First-principles data

fluorinated monoclinic HfO2(001), with 7.6 bridging F per nm², C atom (bonded to 4 F) of intact adsorbed CF4, coverage 0.95 per nm² by r2SCAN+rVV10 (remark: one of several forms of this termination; the surface is metastable, as it has a lower form) → C-F bond length (min) 1.31 Å, largest bonded C–F distance 1.36 Å, z − z(top heavy atom of the adsorbate-free surface) 2.1 Å
bare anatase-phase TiO2 (101) substrate, C atom (bonded to 3 F and C) of intact adsorbed CF3COOH, coverage = 0.86/nm2 by r2SCAN+rVV10 → C-F bond length (min) 1.33 Å, largest bonded C–F distance 1.34 Å, C-C bond distance 1.55 Å, z − z(top heavy atom of the adsorbate-free surface) 2.8 Å